| Crystal | Symmetry | System | Theory | Remark | Result |
|---|---|---|---|---|---|
| YHSe | P6̄m2, no. 187 | hole carriers | r²SCAN with spin–orbit coupling | - | peak thermoelectric power factor per relaxation time at 300 K 2.9 ×10¹⁰ W/(m K² s); peak thermoelectric power factor per relaxation time at 600 K 7.7 ×10¹⁰ W/(m K² s); peak thermoelectric power factor per relaxation time at 900 K 16 ×10¹⁰ W/(m K² s) |
| CaTi₂SnO₆ | Amm2, no. 38 | - | DFT-r2SCAN | without LO-TO splitting | highest phonon wavenumber at q = 0 (without LO–TO splitting) 836 cm⁻¹ |
| Sr₂MnHfS₅ | Cmc2₁, no. 36 | evaluated at temperature T = 600 K | DFT-r2SCAN | - | 50% thermal conductivity accumulation frequency 37 cm⁻¹; 90% thermal conductivity accumulation frequency 127 cm⁻¹ |
| Sc₆IrO₁₂ | R3̄, no. 148 | - | DFT-r2SCAN | - | percent a-axis strain at 1% volumetric strain 0.34; percent change in lattice parameter c per 1% change in volume 0.31 |
| Na₂MgGeO₄ | Pc, no. 7 | - | DFT-r2SCAN | signs depend on the cell's orientation | piezoelectric strain coefficient d31 0.2 pC/N; piezoelectric strain coefficient d32 -0.6 pC/N; piezoelectric strain coefficient d33 0.3 pC/N; piezoelectric strain coefficient d35 6.9 pC/N |
| AgSiBO4 | I-4 | - | DFT-r2SCAN | - | centre of the most intense infrared absorption band 967 cm⁻¹; absolute infrared intensity of the most intense band 2648 km/mol; total infrared intensity 6298 km/mol; maximum polar-mode LO frequency ω_LO 1137 cm⁻¹ |
| Mg2In2SeS4 | P-3m1 | at 600 K | r²SCAN+rVV10 | - | cubic force at classical thermal amplitudes (% of harmonic) 29; percentage contribution of four-phonon processes to the scattering of heat-carrying phonons 19; coherence contribution to lattice thermal conductivity in percent 8 |
| AlSiAsS | P3m1, no. 156 | - | r²SCAN+rVV10 | - | mean Al on-site force constant 178 N/m; mean Si on-site force constant 218 N/m; mean As on-site force constant 176 N/m; mean S on-site force constant 147 N/m |